We ran ωB97X-D3(BJ) on gaseous InBrI⁺ (singlet, cation of: bromoiodoindium) and found that its In partial atomic charge (Hirshfeld) is 0.81 e, its Br partial atomic charge (Hirshfeld) is 0.03 e and its I partial atomic charge (Hirshfeld) is 0.16 e.
When the gas-phase dissociative electron attachment e⁻ + Cu(acac)(SMe2) → Cu(SMe2)⁻ (as loosely held pieces) + acac (acac: acetylacetonato) is calculated with B2GP-PLYP-D3(BJ)//ωB97X-D3(BJ) (remark: not checked against measurements; a ground state's spin is unsure), the thermochemical onset at 0 K is 3.59 eV.
When a C atom (in C4H10Ga; bonded to 3 H and C; C-C 1.53 Å) of reacted GaEt3 (split into C4H10Ga (on W) and C2H5 (on W)) on bare W(110) (coverage 0.88 per nm²) is calculated with r2SCAN on r2SCAN+rVV10 geometries (remark: other products may be lower), the Bader charge on C in the ground state is 0.01 e.
We ran PBE0-D3(BJ)//ωB97X-D3(BJ) on the gas-phase dissociative ionization e⁻ + SnH2F2 → SnHF2 + H⁺ + 2 e⁻ (remark: not checked against measurements) and found that its thermochemical onset at 0 K is 16.59 eV.
We ran PBE0-D3(BJ) on r2SCAN+rVV10 geometries on one CO molecule in a-C:H with a hydrogen content of 36 at.% (simulation cell C96H54) (at the minimum-energy site of one simulation cell, centre 2.08 Å from the closest atom of the guest-free glass, closest contact C···H = 2.25 Å) (remark: not checked against measurements; the glass is a bond-switching model; for the intact gas, which may also react with the glass) and found that its gas insertion energy E_ins (w.r.t. the free gas, negative for binding) is 0.20 eV.
We ran LDA on r2SCAN+rVV10 geometries on a freestanding HfO2 membrane with (001) faces and 6 cation layers, derived from the polar oIII polymorph (Pca2_1) (c-axis polarization, per 26 Å² cell: 1 extra Cl⁻ on the positive side, 1 extra H⁺ on the negative side) (remark: not checked against measurements; rough, as the bare film leaves this phase) and found that its adsorption energy ΔE_ads of HCl on the bare slab, normalized per pair of surface charges added (negative if stabilizing) is -1.690 eV.
When a free-standing (011) film of 8 cation layers cut from polar orthorhombic (Pca21) ZrO2 (polar axis c, 1×2 cell, with 1 × (OH⁻ added on the positive face and H⁺ added on the negative face) per 76 Å² cell) is calculated with r2SCAN+rVV10 (remark: not checked against measurements), the cation layer 1 effective coordination number (layers numbered from the +P face) is 5.7, the cation layer 2 effective coordination number (layers numbered from the +P face) is 6.5, the cation layer 3 effective coordination number (layers numbered from the +P face) is 6.2, the cation layer 4 effective coordination number (layers numbered from the +P face) is 6.4, the cation layer 5 effective coordination number (layers numbered from the +P face) is 6.3 and the cation layer 6 effective coordination number (layers numbered from the +P face) is 6.3.
We ran r²SCAN on an O atom (bonded to 4 Zn; 3.91 Å from the defect) at interstitial H (charge +1; as a hydroxyl; nearest metals Ga at 2.4 Å, Zn at 2.5 Å, Ga at 2.9 Å, In at 3.0 Å and In at 3.0 Å) in amorphous In-Ga-Zn-O (In:Ga:Zn = 1:3:2) (remark: not checked against measurements; a learned potential made the glass; without the cell's charged background, about 0.2 eV higher per unit of positive charge; with the core hole its sign may differ) and found that its ΔEB(O 1s, initial state) with respect to the pristine-film O average is -0.03 eV and its ΔEB(O 1s, initial state) with respect to the same site in the defect-free cell is 0.23 eV.
When a self-trapped hole center in the peroxide configuration (q = +2) in amorphous In-Ga-Zn oxide (2:3:1 cation ratio) (on atoms within a few Å of an O site at the top of the valence band, originally bonded to Ga at 1.86 Å, Zn at 1.88 Å, In at 2.06 Å, Fermi level at the conduction band minimum, against the perfect film) is calculated with r²SCAN (remark: a learned potential made the glass; not checked against measurements, and a related check on crystals missed; one site in one model; includes a lasting rearrangement of the glass; the holes would rather be in the valence band), the formation energy of the defect in the +2 charge state is 3.50 eV.
We ran PW6B95-D3(BJ)//ωB97X-D3(BJ) on the gas-phase protolysis SiHCl3 + N2H4 → SiHCl2NHNH2 + HCl (remark: the same calculation in ωB97M-V missed its lab check on activation energies) and found that its ΔH‡(298 K) relative to separated reactants on the singlet surface is 39.7 kJ mol⁻¹.
When one Ne atom on free-standing graphene with a ten-atom hole (two fused rings) whose 8 rim atoms each carry one H is calculated with RPBE-D3(0) on r2SCAN+rVV10 geometries (remark: r2SCAN+rVV10 missed its lab check on the few such cases measured; partly strain, at r2SCAN+rVV10's lattice constant), the permeation barrier from the physisorbed state is 0.008 eV.
We ran HSE06 on a single N-for-O substitution in an amorphous oxide with cation composition In:Ga:Zn = 3:1:1 (O site with Zn–O = 1.92 Å and In–O = 2.06, 2.08 Å before defect formation) (remark: a learned potential made the glass; not checked against measurements, and a related check on crystals missed; one site in one model) and found that its ε(+1/-1) − Ev is 1.50 eV.
When an interstitial O2 molecule in amorphous In-Ga-Zn oxide (In:Ga:Zn = 1:2:1) (at the edge of a void, where it stays an S = 1 O2 molecule at net charge 0, neither O attached to a metal, electron chemical potential at the CBM, O2 gas reservoir) is calculated with HSE06 (remark: a learned potential made the glass; not checked against measurements, and a related check on crystals missed; without dispersion; one site in one model), the formation energy of the defect in the 0 charge state is 0.65 eV, the formation energy of the defect in the -1 charge state is -0.06 eV and the formation energy of the defect in the -2 charge state is -0.30 eV.
When Mg/Si co-substituted wurtzite AlN with cation-site fractions of 8.33% Mg and 8.33% Si ((0001) film, biaxial strain ε = -2%, one quasi-random cation arrangement in an Al40Mg4Si4N48 cell) is calculated with r2SCAN+rVV10 (remark: the same calculation in HSE06 missed its lab check), the calculated bandgap (counting any defect levels) is 4.40 eV.
We ran r²SCAN on an O atom (bonded to 2 In and 1 Ga; 3.47 Å from the defect) at interstitial H (charge -1; as a hydroxyl; nearest metals In at 2.6 Å, In at 2.7 Å, In at 2.9 Å, In at 2.9 Å and Ga at 3.2 Å) in amorphous In-Ga-Zn oxide (In:Ga:Zn = 3:2:1) (remark: not checked against measurements; a learned potential made the glass; it may ionize in a larger cell; metals trap two of the electrons, and in HSE06 such forms are almost never as stable as charge +1; without the cell's charged background, about 0.2 eV higher per unit of positive charge; with the core hole its sign may differ) and found that its ΔEB(O 1s, initial state) with respect to the pristine-film O average is -0.71 eV and its ΔEB(O 1s, initial state) with respect to the same site in the defect-free cell is -0.12 eV.
We ran HSE06 (partly with r2SCAN force constants) + T-matrix and Boltzmann transport on Pb on Ga's site in wurtzite GaN (P63mc) (charge +1, no free-carrier scattering, 1e20 defects/cm³) (remark: the same calculation in r2SCAN missed its lab check on dopants that give free carriers; the defect's scattering is probably a little low; from a small supercell, whose images affect the defect strongly) and found that its κ_lat perpendicular to c at 300 K is 101 W m-1 K-1 and its lattice thermal conductivity along the c axis at 300 K is 97.9 W m-1 K-1.